DFT results

[r²SCAN] Heusler-type Mn₃Si: heat of formation = -0.20 eV atom⁻¹ [experiment: formation enthalpy -0.356 eV/atom (298 K)]
[the RPA on formation and cohesion (on PBEsol's orbitals)] MgNb₂N₄ [Cc]: RPA-calculated E_form = -0.92 eV atom⁻¹
[r²SCAN] YPtSi₂ [Immm]: density ρ = 7.85 g cm⁻³, formation energy with respect to competing phases = 1 meV per atom, cohesive energy (E_coh) = 5.83 eV atom⁻¹, density of states at the Fermi level = 0.22 per eV per atom
[r²SCAN] NaInF4 [P3]: mean atomic volume = 11.1 Å^3/atom